Relaxed structures from a DFT study of a Si vacancy near the interface of Si2N2O on Si(001)

They can include metastable forms and reference structures, such as a clean host or a free molecule. Learned potentials proposed many of the starting structures, and made any amorphous part.

A periodic cell (H8N50O25Si160, charge -3, net moment 1 μB), relaxed in r2SCAN:
243
Lattice="11.5491 0 0 0 11.5491 0 -0.0578 0.2343 28.0609" pbc="T T T"
O 7.324 7.42 0.113
N 11.327 0.213 0.173
N 3.498 3.312 0.361
Si 6.534 11.465 0.693
Si 9.493 3.883 0.755
Si 1.385 0.306 0.92
Si 5.865 7.587 0.908
Si 9.702 0.068 1.008
Si 5.097 3.673 0.95
Si 1.368 7.713 0.961
Si 10.487 7.732 1.06
Si 2.073 3.981 1.177
Si 5.808 1.778 2.114
Si 5.95 9.616 2.111
Si 1.897 9.769 2.06
Si 9.664 5.792 2.175
Si 9.536 2.035 2.268
Si 5.531 5.665 2.259
Si 9.765 9.636 2.27
Si 1.923 5.92 2.431
Si 1.669 2.046 2.452
Si 3.888 9.705 3.409
Si 3.819 1.9 3.525
Si 7.634 5.792 3.46
Si 7.621 1.983 3.591
Si 7.782 9.607 3.578
Si 11.527 5.626 3.743
Si 0.096 9.704 3.652
Si 11.352 2.043 3.789
Si 3.779 5.776 3.83
Si 7.666 3.931 4.907
Si 0.013 7.703 4.945
Si 7.676 7.692 4.922
Si 3.825 7.825 4.938
Si 3.781 11.559 4.894
Si 7.698 11.58 4.918
Si 0.006 0.058 5.021
Si 3.672 3.715 5.092
Si 0.118 3.8 5.281
Si 5.736 0.079 6.24
Si 5.727 3.919 6.228
Si 9.596 0.071 6.323
Si 1.935 0.333 6.344
Si 9.569 3.922 6.296
Si 9.609 7.74 6.297
Si 5.75 7.793 6.299
Si 1.919 7.709 6.351
Si 1.929 2.94 6.968
Si 1.925 5.568 7.534
Si 5.738 2.026 7.617
Si 5.709 5.827 7.63
Si 5.747 9.739 7.64
Si 1.9 9.798 7.559
Si 9.599 2.023 7.672
Si 9.598 5.823 7.676
Si 9.585 9.693 7.661
Si 3.664 2.174 8.75
Si 0.147 2.163 8.762
Si 7.654 2.017 8.981
Si 0.043 5.836 8.951
Si 7.643 5.844 8.997
Si 3.765 5.851 8.98
Si 7.655 9.74 9.022
Si 0.01 9.764 8.973
Si 3.795 9.786 8.975
Si 0.014 0.249 10.208
Si 3.789 0.279 10.211
Si -0.022 3.922 10.338
Si 3.819 3.919 10.349
Si 0.006 7.778 10.267
Si 3.81 7.806 10.274
Si 7.64 7.783 10.327
Si 7.655 0.144 10.378
Si 7.655 3.915 10.387
Si 1.906 0.226 11.634
Si 9.655 0.166 11.632
Si 9.619 7.774 11.598
Si 5.674 0.187 11.678
Si 1.888 3.938 11.749
Si 9.616 3.929 11.724
Si 1.911 7.804 11.653
Si 5.702 7.768 11.665
Si 5.715 3.912 11.75
Si 5.674 9.737 12.925
Si 9.631 9.72 12.887
Si 1.899 9.805 12.89
Si 9.571 5.896 13.02
Si 9.653 2.012 13.13
Si 1.916 5.903 13.068
Si 5.737 5.851 13.073
Si 1.885 2.038 13.204
Si 5.713 2.039 13.207
Si 7.659 9.602 14.145
Si 0 9.862 14.237
Si 3.759 9.738 14.296
Si 7.668 5.819 14.432
Si 11.491 6.021 14.355
Si 7.729 1.965 14.484
Si 3.842 5.834 14.475
Si 11.516 2.067 14.647
Si 3.78 2.015 14.666
Si -0.025 8.031 15.632
Si 7.653 11.402 15.569
Si 3.767 7.839 15.686
Si 7.59 7.798 15.683
Si 0.001 4.214 15.816
Si 7.812 3.919 15.863
Si 3.787 11.475 15.883
Si 11.435 11.522 15.913
Si 3.804 4.03 16.056
Si 9.548 8.255 16.875
Si 5.838 10.718 16.867
Si 5.643 8.201 17.031
Si 1.846 7.89 17.056
Si 9.361 11.144 17.141
Si 5.895 3.689 17.2
Si 1.819 11.127 17.237
Si 9.731 4.448 17.282
Si 1.795 4.659 17.299
O 9.284 1.028 17.997
N 1.683 6.322 18.016
N 1.896 9.466 17.976
N 9.096 9.617 18.046
N 6.083 2.21 18.254
H 10.052 3.391 18.268
Si 9.765 6.608 18.427
O 5.313 7.283 18.412
O 1.493 3.525 18.481
N 1.921 0.673 18.601
N 6.304 4.709 18.614
Si 6.149 0.506 18.706
N 8.259 7.174 19.076
Si 1.721 2.222 19.406
Si 5.495 5.995 19.403
Si 8.842 1.47 19.478
Si 6.636 3.28 19.491
Si 8.297 8.868 19.462
N 11.015 7.061 19.629
N 4.851 11.226 19.602
Si 3.307 0.354 19.703
Si 1.109 6.566 19.664
Si 1.651 9.467 19.677
N 7.491 0.487 19.869
H 7.923 6.689 19.902
O 6.813 9.395 19.939
N 3.365 2.064 19.96
N 8.232 3.026 19.969
N 4.102 5.152 19.99
O 0.076 9.666 20.043
N 2.102 7.921 20.336
O 10.113 1.179 20.444
N 2.514 10.639 20.606
Si 4.111 3.426 20.654
Si 10.839 8.405 20.718
Si 5.503 10.023 20.743
O 5.704 3.136 20.835
N 1.328 5.326 20.776
O 6.26 6.488 20.819
N 0.797 2.502 20.929
N 9.221 8.798 20.937
Si 2.989 5.484 21.234
N 4.721 8.6 21.433
Si 7.488 0.341 21.586
Si 10.838 2.074 21.592
Si 8.419 3.266 21.684
O 10.031 3.5 21.79
Si 1.332 3.911 21.783
Si 3.067 8.136 21.806
N 3.049 3.89 21.867
N 6.019 11.143 21.986
H 7.678 4.438 22.128
Si 5.9 7.454 22.104
O -0.04 8.183 22.188
Si 2.41 10.781 22.282
N 8.706 10.981 22.335
N 8.027 1.772 22.491
N 3.048 6.587 22.514
Si 8.678 9.296 22.481
N 7.167 8.466 22.75
O 3.603 11.73 22.722
O 1.065 11.432 22.842
N 2.578 9.26 22.991
Si 5.124 0.331 23.22
N 10.741 1.424 23.212
Si 9.124 0.714 23.419
N 5.148 2.044 23.379
N 0.795 4.26 23.429
H 6.028 2.535 23.451
N 5.373 6.382 23.46
H 6.825 8.737 23.672
Si 11.084 8.063 23.753
Si 0.801 1.09 23.898
O 7.933 6.041 23.861
N 10.514 6.488 23.943
N 9.721 9.121 23.916
N 2.183 2.133 23.96
Si 3.764 5.975 23.994
Si 3.855 2.603 24.316
N 3.481 4.316 24.443
Si 11.303 5.089 24.426
Si 6.514 5.96 24.617
Si 1.871 3.689 24.692
Si 2.179 9.346 24.655
Si 9.192 5.923 24.827
N 0.866 8.198 24.849
N 5.398 11.357 24.811
H 1.752 10.681 24.946
N 8.507 11.557 24.908
N 9.86 4.337 25.015
H 5.246 10.403 25.111
O 6.532 4.465 25.239
Si 9.196 10.028 25.293
N 3.2 6.792 25.404
O 0.552 0.708 25.452
O 6.428 7.124 25.757
O 3.427 9.292 25.761
N 0.685 5.497 25.858
Si 1.504 6.963 25.888
N 4.114 2.06 25.973
Si 5.41 0.964 26.085
N 6.853 1.948 26.143
O 8.08 9.171 26.126
O 8.895 6.664 26.24
N 9.786 1.73 26.316
N 1.624 3.22 26.347
O 10.416 10.481 26.273
Si 8.248 0.972 26.389
Si 9.749 3.426 26.459
Si 10.973 0.472 26.561
Si 6.863 3.615 26.621
Si 7.686 7.686 26.628
Si 3.532 7.933 26.677
Si 2.932 2.413 27.169
Si 0.797 4.398 27.289
N 8.36 3.873 27.37
N 1.975 7.633 27.41
O 5.45 11.631 27.454
O 5.766 4.229 27.592
N 10.775 3.982 27.694
O 4.711 7.997 27.736
H 10.026 8.062 27.699
O 2.397 0.986 27.789
N 8.142 0.263 28.001

A periodic cell (H8N50O25Si160, charge -2), relaxed in r2SCAN:
243
Lattice="11.5491 0 0 0 11.5491 0 -0.0578 0.2343 28.0609" pbc="T T T"
O 7.371 7.467 0.104
N 11.362 0.226 0.178
N 3.53 3.328 0.37
Si 6.569 11.487 0.7
Si 9.539 3.902 0.769
Si 1.418 0.324 0.917
Si 5.912 7.625 0.882
Si 1.397 7.756 0.948
Si 9.744 0.099 1.021
Si 5.13 3.692 0.95
Si 10.524 7.795 1.09
Si 2.104 4.006 1.17
Si 5.851 1.806 2.134
Si 6.005 9.639 2.112
Si 1.937 9.802 2.069
Si 5.622 5.704 2.21
Si 9.7 5.832 2.172
Si 9.598 2.056 2.31
Si 9.833 9.699 2.329
Si 1.715 2.067 2.449
Si 1.959 5.963 2.397
Si 3.94 9.755 3.389
Si 3.85 1.906 3.532
Si 7.688 5.801 3.477
Si 7.673 1.986 3.614
Si 7.832 9.621 3.592
Si 0.019 5.707 3.718
Si 3.862 5.913 3.715
Si 0.177 9.8 3.718
Si 11.439 2.035 3.831
Si 3.872 3.881 4.909
Si 7.746 3.93 4.926
Si 7.704 7.702 4.928
Si 0.013 7.761 4.939
Si 3.882 7.892 4.92
Si 3.86 11.564 4.918
Si 7.771 11.58 4.935
Si 0.14 0.136 5.192
Si 0.114 3.865 5.24
Si 5.808 0.069 6.239
Si 5.8 3.915 6.241
Si 9.622 7.746 6.313
Si 1.937 7.782 6.282
Si 5.779 7.799 6.307
Si 9.649 0.075 6.371
Si 9.617 3.9 6.373
Si 2.146 0.224 6.551
Si 2.158 3.722 6.553
Si 5.551 1.999 7.584
Si 1.95 5.82 7.603
Si 5.72 5.827 7.629
Si 1.911 9.702 7.643
Si 9.593 1.993 7.749
Si 9.594 5.83 7.695
Si 5.749 9.732 7.654
Si 9.585 9.682 7.689
Si 3.139 1.996 8.297
Si 0.141 2.001 8.909
Si 7.534 2.005 8.951
Si 0.013 5.781 8.987
Si 3.802 5.818 9.02
Si 7.632 5.826 9.012
Si -0.015 9.71 9.022
Si 3.809 9.71 9.02
Si 7.643 9.725 9.039
Si 3.645 0.268 10.109
Si 3.633 3.762 10.18
Si 11.454 0.148 10.326
Si -0.015 7.723 10.302
Si 3.81 7.753 10.322
Si 7.618 7.764 10.34
Si 7.579 0.14 10.371
Si 11.47 3.845 10.365
Si 7.578 3.88 10.379
Si 5.561 0.181 11.609
Si 5.57 3.841 11.643
Si 9.586 7.732 11.617
Si 9.543 0.109 11.689
Si 1.853 0.172 11.653
Si 1.837 3.905 11.748
Si 9.541 3.895 11.724
Si 5.689 7.731 11.693
Si 1.893 7.763 11.678
Si 5.611 9.733 12.898
Si 9.565 9.668 12.92
Si 1.863 9.765 12.912
Si 5.661 5.772 13.029
Si 9.516 5.854 13.029
Si 9.597 1.984 13.141
Si 1.874 5.861 13.078
Si 1.839 2.003 13.202
Si 5.638 2.014 13.165
Si 7.588 9.579 14.147
Si 11.504 9.833 14.243
Si 3.724 9.71 14.304
Si 7.595 5.772 14.407
Si 11.444 5.99 14.356
Si 7.658 1.946 14.463
Si 3.801 5.801 14.475
Si 11.472 2.041 14.647
Si 3.735 1.99 14.659
Si 11.483 8.002 15.634
Si 7.61 11.386 15.563
Si 3.736 7.809 15.685
Si 7.526 7.76 15.67
Si -0.033 4.188 15.818
Si 7.766 3.895 15.854
Si 3.757 11.455 15.881
Si 11.403 11.498 15.913
Si 3.772 4 16.058
Si 9.499 8.225 16.861
Si 5.806 10.703 16.875
Si 5.605 8.184 17.035
Si 1.815 7.871 17.053
Si 9.329 11.126 17.132
Si 5.866 3.673 17.205
Si 1.794 11.112 17.236
Si 9.696 4.426 17.275
Si 1.767 4.641 17.298
O 9.264 1.007 17.991
N 1.664 6.303 18.013
N 1.878 9.449 17.969
N 9.061 9.593 18.027
N 6.07 2.197 18.256
H 10.013 3.364 18.254
Si 9.743 6.59 18.427
O 5.293 7.276 18.421
O 1.464 3.513 18.484
N 1.91 0.663 18.596
N 6.287 4.698 18.611
Si 6.14 0.496 18.711
N 8.243 7.157 19.087
Si 1.708 2.212 19.405
Si 5.483 5.985 19.406
Si 8.835 1.462 19.473
Si 6.625 3.271 19.49
Si 8.283 8.854 19.46
N 11.003 7.05 19.62
N 4.844 11.222 19.609
Si 3.298 0.347 19.697
Si 1.099 6.554 19.664
Si 1.645 9.455 19.672
N 7.486 0.479 19.871
H 7.914 6.677 19.919
O 6.801 9.387 19.934
N 3.353 2.057 19.953
N 8.223 3.019 19.965
N 4.089 5.143 19.989
O 0.069 9.657 20.033
N 2.098 7.91 20.332
O 10.11 1.177 20.437
Si 4.101 3.418 20.649
N 2.508 10.631 20.6
Si 10.832 8.397 20.708
Si 5.5 10.018 20.746
O 5.693 3.128 20.833
N 1.321 5.323 20.786
O 6.249 6.476 20.822
N 0.795 2.494 20.934
N 9.216 8.798 20.931
Si 2.984 5.477 21.238
N 4.72 8.595 21.437
Si 7.489 0.336 21.587
Si 10.834 2.072 21.587
Si 8.417 3.265 21.678
O 10.028 3.499 21.786
Si 1.329 3.906 21.785
Si 3.066 8.129 21.802
N 3.045 3.881 21.869
N 6.024 11.134 21.99
H 7.675 4.436 22.125
Si 5.903 7.452 22.104
O -0.041 8.177 22.177
Si 2.413 10.776 22.275
N 8.709 10.981 22.342
N 8.03 1.771 22.489
N 3.058 6.582 22.517
Si 8.684 9.295 22.479
N 7.171 8.467 22.746
O 3.611 11.713 22.732
O 1.071 11.432 22.838
N 2.573 9.255 22.982
Si 5.133 0.322 23.224
N 10.748 1.426 23.211
Si 9.132 0.72 23.415
N 5.163 2.035 23.377
H 6.045 2.528 23.416
N 0.805 4.256 23.444
N 5.388 6.384 23.47
Si 11.1 8.067 23.746
H 6.815 8.76 23.657
Si 0.813 1.091 23.891
O 7.956 6.057 23.868
N 10.538 6.491 23.947
N 9.738 9.126 23.913
N 2.205 2.125 23.964
Si 3.779 5.975 23.996
Si 3.879 2.603 24.311
N 3.501 4.315 24.44
Si 11.324 5.097 24.442
Si 6.536 5.97 24.62
Si 2.196 9.354 24.645
Si 1.895 3.679 24.681
Si 9.215 5.936 24.834
N 0.882 8.208 24.848
N 5.421 11.364 24.82
H 1.777 10.69 24.944
N 8.533 11.573 24.917
N 9.88 4.35 25.037
H 5.268 10.412 25.127
O 6.574 4.478 25.252
Si 9.223 10.041 25.286
N 3.218 6.79 25.414
O 0.573 0.717 25.451
O 3.458 9.297 25.738
O 6.453 7.131 25.767
N 0.691 5.524 25.881
Si 1.521 6.983 25.89
N 4.145 2.074 25.975
Si 5.442 0.977 26.084
O 8.098 9.195 26.117
N 6.887 1.96 26.154
O 8.931 6.689 26.246
N 9.816 1.742 26.335
N 1.655 3.238 26.348
O 10.436 10.492 26.281
Si 8.281 0.985 26.396
Si 9.779 3.436 26.477
Si 10.999 0.479 26.562
Si 6.901 3.626 26.629
Si 7.717 7.71 26.615
Si 3.56 7.948 26.665
Si 2.966 2.433 27.165
Si 0.826 4.416 27.284
N 8.393 3.879 27.403
N 2 7.671 27.406
O 5.487 11.655 27.466
O 5.795 4.233 27.593
N 10.813 3.987 27.712
O 4.736 8.025 27.734
H 10.023 8.161 27.746
O 2.432 1.008 27.796
N 8.178 0.295 28.028

A periodic cell (H8N50O25Si160, charge -1, net moment 1 μB), relaxed in r2SCAN:
243
Lattice="11.5491 0 0 0 11.5491 0 -0.0578 0.2343 28.0609" pbc="T T T"
O 7.337 7.465 0.111
N 11.315 0.213 0.181
N 3.494 3.306 0.37
Si 9.487 3.885 0.744
Si 6.526 11.466 0.688
Si 1.374 0.307 0.91
Si 5.092 3.671 0.944
Si 5.876 7.606 0.889
Si 1.354 7.727 0.937
Si 9.688 0.074 1.003
Si 10.457 7.762 1.048
Si 2.067 3.988 1.16
Si 5.801 1.783 2.131
Si 9.598 5.812 2.143
Si 5.949 9.623 2.117
Si 1.888 9.778 2.059
Si 5.57 5.677 2.215
Si 9.513 2.037 2.279
Si 9.751 9.653 2.283
Si 1.666 2.053 2.436
Si 1.919 5.935 2.398
Si 3.886 9.733 3.409
Si 3.798 1.882 3.523
Si 7.598 5.721 3.522
Si 7.608 1.949 3.625
Si 11.47 5.739 3.637
Si 7.771 9.577 3.593
Si 0.091 9.741 3.649
Si 3.821 5.871 3.738
Si 11.353 2.023 3.767
Si 3.802 3.822 4.946
Si 7.673 7.649 4.926
Si 11.532 7.747 4.934
Si 3.862 7.857 4.932
Si 7.694 11.542 4.937
Si 3.82 11.565 4.932
Si 7.558 3.832 5.026
Si 11.537 0.074 5.057
Si 11.456 3.915 5.095
Si 1.899 3.846 6.348
Si 5.766 7.693 6.311
Si 9.599 7.725 6.308
Si 1.921 7.785 6.29
Si 5.76 11.534 6.296
Si 9.582 11.581 6.349
Si 1.942 0.141 6.38
Si 9.502 3.908 6.36
Si 5.607 3.718 6.468
Si 1.931 5.826 7.622
Si 5.786 9.621 7.646
Si 9.554 1.979 7.683
Si 5.691 5.747 7.678
Si 9.568 5.821 7.705
Si 1.928 9.714 7.654
Si 9.594 9.659 7.691
Si 2.037 2.033 7.842
Si 5.562 1.7 7.927
Si 7.632 1.957 9.036
Si 11.528 2.027 8.98
Si -0.001 5.807 8.988
Si 7.628 5.801 9.039
Si 0.008 9.707 9.016
Si 3.874 9.786 8.997
Si 3.789 5.786 9.055
Si 7.676 9.698 9.054
Si 4.068 0.463 9.964
Si 0.046 0.129 10.341
Si 3.712 3.763 10.312
Si 0.014 7.74 10.316
Si 3.829 7.79 10.305
Si 7.743 0.092 10.427
Si 7.62 3.872 10.421
Si 11.522 3.911 10.406
Si 7.649 7.746 10.357
Si 2.097 0.313 11.512
Si 9.623 7.738 11.63
Si 9.694 0.11 11.729
Si 5.742 0.185 11.671
Si 5.637 3.881 11.723
Si 5.715 7.741 11.691
Si 1.936 7.818 11.677
Si 9.586 3.903 11.755
Si 1.894 3.964 11.795
Si 1.987 9.872 12.829
Si 5.696 9.729 12.918
Si 9.662 9.668 12.941
Si 5.73 5.812 13.074
Si 1.918 5.928 13.1
Si 9.574 5.871 13.051
Si 1.921 2.037 13.195
Si 5.728 2.034 13.208
Si 9.674 1.996 13.167
Si 7.673 9.594 14.159
Si 0.073 9.888 14.214
Si 3.791 9.74 14.296
Si 7.662 5.801 14.441
Si 11.496 6.029 14.377
Si 7.736 1.966 14.497
Si 3.85 5.829 14.489
Si 3.802 2.01 14.671
Si 0.003 2.06 14.65
Si 0.01 8.053 15.623
Si 7.661 11.401 15.573
Si 3.785 7.84 15.686
Si 7.601 7.789 15.69
Si 0.024 4.212 15.822
Si 7.824 3.915 15.878
Si 3.804 11.472 15.887
Si 11.455 11.524 15.913
Si 3.818 4.023 16.064
Si 9.573 8.271 16.862
Si 5.851 10.717 16.875
Si 5.657 8.201 17.036
Si 1.866 7.89 17.062
Si 9.375 11.151 17.141
Si 5.906 3.688 17.211
Si 1.835 11.127 17.242
Si 9.75 4.446 17.284
Si 1.813 4.659 17.308
O 9.297 1.033 17.993
N 1.702 6.323 18.014
N 1.911 9.466 17.975
N 9.111 9.623 18.034
N 6.092 2.211 18.257
H 10.067 3.395 18.275
Si 9.787 6.615 18.414
O 5.326 7.283 18.41
O 1.504 3.525 18.484
N 1.937 0.675 18.599
N 6.314 4.71 18.618
Si 6.16 0.51 18.712
N 8.275 7.181 19.051
Si 1.732 2.222 19.409
Si 5.505 5.996 19.407
Si 8.855 1.473 19.478
Si 6.646 3.281 19.498
Si 8.309 8.872 19.454
N 11.029 7.064 19.617
N 4.862 11.226 19.598
Si 3.32 0.357 19.704
Si 1.124 6.569 19.664
Si 1.663 9.469 19.678
N 7.505 0.488 19.867
H 7.934 6.688 19.87
O 6.822 9.396 19.926
N 3.376 2.065 19.963
N 8.245 3.029 19.968
N 4.112 5.155 19.994
O 0.087 9.669 20.039
N 2.114 7.923 20.334
O 10.125 1.179 20.443
N 2.525 10.643 20.606
Si 4.121 3.428 20.657
Si 10.849 8.406 20.71
Si 5.515 10.02 20.739
O 5.714 3.137 20.84
N 1.338 5.328 20.775
O 6.279 6.491 20.817
N 0.808 2.502 20.931
N 9.23 8.798 20.928
Si 2.998 5.487 21.237
N 4.731 8.598 21.432
Si 7.496 0.344 21.583
Si 10.849 2.076 21.59
Si 8.432 3.271 21.684
O 10.044 3.502 21.792
Si 1.339 3.915 21.78
Si 3.078 8.137 21.806
N 3.057 3.892 21.871
N 6.028 11.143 21.983
H 7.692 4.443 22.13
Si 5.912 7.455 22.102
O -0.033 8.176 22.181
Si 2.419 10.784 22.281
N 8.714 10.983 22.334
N 8.036 1.775 22.489
N 3.053 6.59 22.518
Si 8.688 9.298 22.472
N 7.175 8.474 22.744
O 3.611 11.73 22.733
O 1.071 11.427 22.846
N 2.587 9.262 22.989
Si 5.135 0.325 23.219
N 10.749 1.427 23.214
Si 9.133 0.719 23.41
N 5.163 2.038 23.387
H 6.04 2.539 23.429
N 0.802 4.265 23.434
N 5.379 6.386 23.464
H 6.808 8.791 23.642
Si 11.092 8.065 23.744
Si 0.805 1.086 23.897
O 7.938 6.053 23.875
N 10.52 6.492 23.949
N 9.733 9.126 23.91
N 2.19 2.127 23.963
Si 3.769 5.975 23.993
Si 3.864 2.602 24.308
N 3.49 4.314 24.445
Si 11.306 5.092 24.428
Si 6.516 5.963 24.62
Si 2.188 9.352 24.648
Si 1.881 3.683 24.679
Si 9.199 5.934 24.836
N 0.874 8.205 24.845
N 5.406 11.35 24.815
N 8.517 11.563 24.906
N 9.863 4.343 25.026
H 1.767 10.687 24.952
H 5.23 10.4 25.114
O 6.536 4.466 25.243
Si 9.203 10.03 25.281
N 3.201 6.783 25.414
O 0.553 0.711 25.457
O 6.425 7.113 25.779
O 3.441 9.29 25.755
N 0.669 5.514 25.875
Si 1.502 6.972 25.882
N 4.114 2.06 25.974
Si 5.408 0.961 26.078
N 6.853 1.944 26.149
O 8.077 9.18 26.11
N 9.783 1.73 26.334
N 1.625 3.229 26.343
O 8.904 6.673 26.253
O 10.409 10.481 26.285
Si 8.248 0.97 26.38
Si 9.75 3.426 26.459
Si 10.969 0.47 26.556
Si 6.864 3.611 26.614
Si 7.69 7.699 26.617
Si 3.535 7.934 26.668
Si 2.93 2.414 27.156
Si 0.79 4.405 27.274
N 8.359 3.872 27.378
N 1.971 7.652 27.405
O 5.439 11.64 27.464
O 5.769 4.212 27.597
N 10.777 3.976 27.707
H 9.993 8.143 27.696
O 2.389 0.993 27.794
O 4.699 7.997 27.751
N 8.13 0.271 28.012

A periodic cell (H8N50O25Si160, charge -1, net moment 1 μB), relaxed in r2SCAN:
243
Lattice="11.5491 0 0 0 11.5491 0 -0.0578 0.2343 28.0609" pbc="T T T"
O 7.362 7.46 0.108
N 11.354 0.226 0.178
N 3.522 3.326 0.371
Si 6.562 11.484 0.693
Si 9.531 3.903 0.758
Si 1.41 0.325 0.913
Si 5.12 3.688 0.947
Si 5.901 7.621 0.879
Si 1.391 7.756 0.941
Si 9.736 0.101 1.014
Si 10.516 7.799 1.081
Si 2.095 4.006 1.164
Si 5.835 1.802 2.133
Si 5.993 9.637 2.106
Si 1.928 9.803 2.065
Si 5.6 5.699 2.211
Si 9.684 5.836 2.157
Si 9.591 2.058 2.303
Si 9.826 9.702 2.322
Si 1.704 2.07 2.445
Si 1.947 5.962 2.392
Si 3.929 9.75 3.386
Si 3.833 1.901 3.534
Si 7.671 5.806 3.459
Si 7.662 1.985 3.601
Si 7.821 9.615 3.577
Si -0.001 5.716 3.701
Si 3.841 5.9 3.723
Si 0.169 9.802 3.711
Si 11.43 2.038 3.828
Si 3.832 3.863 4.932
Si 7.719 3.935 4.901
Si 7.696 7.701 4.918
Si 0.007 7.764 4.93
Si 3.877 7.887 4.914
Si 3.846 11.562 4.921
Si 7.761 11.574 4.912
Si 0.141 0.138 5.188
Si 0.09 3.88 5.224
Si 5.781 3.931 6.231
Si 5.804 11.598 6.225
Si 9.637 0.056 6.345
Si 9.588 3.929 6.343
Si 9.615 7.749 6.3
Si 1.934 7.783 6.268
Si 5.775 7.796 6.297
Si 2.142 0.206 6.566
Si 2.098 3.737 6.581
Si 5.606 1.994 7.55
Si 1.946 5.837 7.599
Si 5.718 5.833 7.627
Si 1.919 9.687 7.638
Si 9.487 1.998 7.673
Si 9.581 5.84 7.69
Si 5.753 9.723 7.651
Si 9.578 9.678 7.683
Si 3.34 1.985 8.399
Si 7.513 2.007 8.982
Si 11.408 2.023 9.016
Si 0.009 5.814 8.968
Si 3.802 5.822 9.013
Si 7.629 5.835 9.012
Si -0.011 9.69 8.999
Si 3.818 9.698 9.015
Si 7.645 9.72 9.037
Si 3.7 0.239 10.139
Si 3.674 3.775 10.194
Si 11.493 0.1 10.331
Si -0.012 7.73 10.311
Si 3.82 7.75 10.329
Si 7.623 7.766 10.345
Si 7.597 0.127 10.376
Si 7.588 3.896 10.384
Si 11.489 3.916 10.383
Si 5.598 0.173 11.64
Si 9.591 7.736 11.62
Si 9.561 0.116 11.689
Si 1.887 0.178 11.658
Si 5.595 3.846 11.666
Si 9.544 3.9 11.735
Si 5.699 7.73 11.7
Si 1.901 7.765 11.678
Si 1.865 3.898 11.751
Si 5.627 9.724 12.914
Si 9.583 9.67 12.921
Si 1.877 9.764 12.913
Si 5.675 5.779 13.043
Si 9.528 5.863 13.037
Si 9.617 1.988 13.146
Si 1.889 5.863 13.077
Si 1.852 2.003 13.211
Si 5.657 2.014 13.18
Si 7.606 9.582 14.153
Si 11.518 9.837 14.246
Si 3.735 9.712 14.31
Si 7.609 5.771 14.417
Si 11.459 5.989 14.357
Si 7.676 1.947 14.472
Si 3.811 5.801 14.481
Si 3.749 1.991 14.667
Si 11.485 2.043 14.655
Si 11.496 8.002 15.633
Si 7.622 11.387 15.568
Si 3.743 7.81 15.688
Si 7.543 7.762 15.674
Si -0.023 4.19 15.822
Si 7.779 3.896 15.863
Si 3.766 11.454 15.886
Si 11.412 11.499 15.917
Si 3.78 4.001 16.063
Si 9.513 8.224 16.866
Si 5.815 10.703 16.878
Si 5.615 8.184 17.036
Si 1.823 7.871 17.058
Si 9.338 11.126 17.139
Si 5.874 3.671 17.21
Si 1.801 11.112 17.241
Si 9.706 4.426 17.282
Si 1.774 4.643 17.305
O 9.271 1.008 17.992
N 1.668 6.305 18.012
N 1.882 9.449 17.968
N 9.07 9.592 18.025
N 6.076 2.197 18.254
H 10.027 3.358 18.253
Si 9.75 6.59 18.433
O 5.301 7.272 18.414
O 1.469 3.512 18.482
N 1.913 0.664 18.595
N 6.293 4.697 18.61
Si 6.144 0.497 18.716
N 8.246 7.158 19.08
Si 1.711 2.212 19.408
Si 5.487 5.984 19.407
Si 8.84 1.461 19.476
Si 6.631 3.27 19.493
Si 8.286 8.854 19.462
N 11.007 7.05 19.622
N 4.847 11.22 19.605
Si 3.302 0.347 19.699
Si 1.103 6.555 19.668
Si 1.646 9.456 19.674
N 7.49 0.478 19.87
H 7.912 6.676 19.91
O 6.803 9.387 19.926
N 3.358 2.057 19.951
N 8.229 3.019 19.964
N 4.093 5.142 19.987
O 0.069 9.656 20.028
N 2.099 7.911 20.331
O 10.115 1.175 20.437
N 2.509 10.632 20.599
Si 4.105 3.417 20.651
Si 10.834 8.398 20.71
Si 5.503 10.015 20.744
O 5.697 3.126 20.833
N 1.325 5.32 20.783
O 6.255 6.476 20.819
N 0.798 2.493 20.933
N 9.217 8.796 20.931
Si 2.987 5.476 21.238
N 4.721 8.592 21.433
Si 7.491 0.335 21.588
Si 10.837 2.069 21.588
Si 8.421 3.266 21.679
O 10.033 3.497 21.785
Si 1.331 3.905 21.785
Si 3.069 8.129 21.802
N 3.047 3.881 21.868
N 6.024 11.133 21.987
H 7.679 4.437 22.125
Si 5.904 7.45 22.103
O -0.039 8.181 22.178
Si 2.414 10.777 22.274
N 8.71 10.979 22.341
N 8.032 1.77 22.487
N 3.056 6.581 22.516
Si 8.683 9.294 22.479
N 7.169 8.469 22.744
O 3.611 11.72 22.723
O 1.071 11.43 22.838
N 2.578 9.256 22.982
Si 5.132 0.322 23.22
N 10.748 1.425 23.213
Si 9.133 0.718 23.415
N 5.165 2.035 23.377
H 6.047 2.529 23.417
N 0.804 4.256 23.441
N 5.386 6.384 23.468
H 6.804 8.774 23.648
Si 11.098 8.068 23.746
Si 0.812 1.089 23.891
O 7.953 6.057 23.87
N 10.534 6.492 23.946
N 9.734 9.124 23.915
N 2.204 2.124 23.963
Si 3.777 5.975 23.994
Si 3.878 2.604 24.308
N 3.499 4.314 24.44
Si 11.32 5.096 24.437
Si 6.532 5.97 24.62
Si 2.195 9.355 24.643
Si 1.893 3.678 24.678
Si 9.212 5.937 24.834
N 0.88 8.21 24.846
N 5.415 11.361 24.817
H 1.779 10.692 24.942
N 8.53 11.57 24.916
N 9.876 4.349 25.034
H 5.254 10.41 25.123
O 6.566 4.477 25.252
Si 9.218 10.038 25.288
N 3.214 6.788 25.413
O 0.572 0.716 25.453
O 3.455 9.297 25.74
O 6.447 7.129 25.77
N 0.686 5.524 25.878
Si 1.516 6.982 25.886
N 4.141 2.074 25.974
Si 5.436 0.975 26.08
O 8.095 9.194 26.124
N 6.881 1.958 26.153
O 8.926 6.687 26.249
N 9.811 1.74 26.335
N 1.65 3.237 26.346
O 10.43 10.49 26.283
Si 8.276 0.983 26.39
Si 9.774 3.434 26.471
Si 10.995 0.477 26.558
Si 6.895 3.623 26.625
Si 7.711 7.707 26.616
Si 3.556 7.946 26.661
Si 2.96 2.431 27.159
Si 0.819 4.416 27.276
N 8.388 3.877 27.399
N 1.994 7.669 27.404
O 5.479 11.653 27.464
O 5.795 4.229 27.599
N 10.808 3.985 27.709
O 4.727 8.023 27.736
H 10.016 8.171 27.738
O 2.426 1.009 27.798
N 8.17 0.295 28.028
